nitrided SiO2 on Si(001), Si atom (bonded to 1 F at 1.58 Å and 3 O at 1.61 Å; bonded to the added F; 5.7 Å into the amorphous SiO2 from the interface) at a Si dangling bond (backed by three O) with added F (charge 0; 5.6 Å into the amorphous SiO2 from the interface) in a stack | HSE06 ΔSCF (remark: atoms' shifts narrowly missed their lab check; one small model of the interface; the frozen core made Si's shifts 12% too large in test molecules; includes this model's interface dipole) | core-level Si 2p binding-energy shift (relative to the mean line inside the Si without the defect) 4.48 eV
R3m InGaZnO4 with 11.1% of the Ga atoms replaced by Si (1.4×10²¹ cm⁻³), crystal with Ga and Zn in separate layers, periodic array of neutral dopants, at the undoped r2SCAN lattice, no spin-orbit coupling | TASK on r2SCAN geometries (remark: the same calculation in HSE06 missed its lab check) | optical effective mass along c (undoped host with as many electrons in rigid bands) 0.557 m_e | optical effective mass perpendicular to c (undoped host with as many electrons in rigid bands) 0.444 m_e
zinc blende Al0.67Sc0.33N with In on 4.17% of the cation sites, stress-free, one quasi-random Al30Sc16In2N48 cell | HSE06 on r2SCAN+rVV10 geometries (remark: not checked against measurements) | energy relative to the wurtzite phase 103.5 meV per formula unit
a-SiO2 with a surface OH coverage of 4.1 per nm², reaction Ru(tmm)(CO)3 → Ru(tmm)(CO)2* + CO (Ru(tmm)(CO)3 = tricarbonyl(trimethylenemethane)ruthenium) at a full inhibitor layer of benzotriazole (bound by benzotriazole + OH* → C6H4N3* + H2O; 2.1 per nm²), less one molecule per cell,, 1.45 nm² cell, gas at 10 Pa | transition-state theory on rev-vdW-DF2//r2SCAN+rVV10 (remark: not checked against measurements; a lower path may exist; from a constrained structure, not a true saddle; one patch of a glass that a learned potential made; the reference layer relaxed to a lower form; the slab has a lower form; with estimated vibrations) | log10 of the net rate per site in s⁻¹, ignoring competing reactions (150 °C) -20.2 | log10 of the net rate per site in s⁻¹, ignoring competing reactions (250 °C) -16.7 | log10 of the net rate per site in s⁻¹, ignoring competing reactions (350 °C) -14.3
diamond cubic Si (Fd-3m), S–C complex (S_Si–C_i), charge +1, spin 1/2, about Cs symmetry, nucleus: Si with 4 Si at 2.35 to 2.36 Å, 3.37 Å from the atom with the most spin, mean of 2 alike | HSE | net spin on the atom (in its Voronoi cell) 0.035 electrons | net s spin on the atom (in its PAW sphere) 0.003 electrons | net p spin on the atom (in its PAW sphere) 0.015 electrons | net d spin on the atom (in its PAW sphere) 0.001 electrons
cyclo[CH2CH2CH2CHCH]* -> cyclo[CH2CH2CHCHCH]* + H* on Si-terminated CoSi2(111) | rev-vdW-DF2 | C-H distance in the transition state (breaking bond) 1.45 Å | magnitude of the transition state's imaginary frequency (rigid slab) 985 cm-1 | net Bader charge on the adsorbate in the transition state -0.40 e | zero-point correction to the forward barrier -0.19 eV
the reaction C2H4* → 2 CH2* on Al-terminated RuAl(100) | optB88-vdW//rev-vdW-DF2 (remark: not checked against measurements) | reaction energy (each species adsorbed separately) 0.66 eV
AlMe3 adsorbed on bare tetragonal SrTiO3(001), TiO2-ended, coverage 0.83 per nm², intact | rev-vdW-DF2//r2SCAN+rVV10 (remark: not checked against measurements; the real surface's reconstruction is left out; at best metastable, as a reacted form is lower in r2SCAN+rVV10) | adsorption energy (against half a free Al2Me6 molecule) -1.59 eV